r2SCAN+rVV10 on rev-vdW-DF2 geometries gives an ordered monolayer of the phosphonic acid C10H6F17O3P (R-PO(OH)2 → RPO3* + H2, R = 1H,1H,2H,2H-perfluorodecyl) on clean NiAl(110) (3.46 molecules/nm², 2 per cell) (remark: this kind of calculation missed its lab check; such changes were mostly too negative) a coating-induced work function change of 0.07 eV. PBEsol on r2SCAN+rVV10 geometries predicts that an MFM capacitor at 0 V (ferroelectric: tetragonal P4mm PbTiO3 (001), both electrodes: Cr (001)) (16 cation planes thick, ending in TiO2 below and PbO above, bcc Cr strained to fit the film, abrupt single-domain model, at the bottom electrode) (remark: the same calculation in r2SCAN+rVV10 missed its lab check; carriers spilled into the film in r2SCAN+rVV10, so barriers and fields reflect a pinned band edge, not the interface; sensitive to the k-mesh; includes any change in the interface's bonding) has a ΔΦB for electrons (P away from electrode − P toward electrode) of 0.44 eV.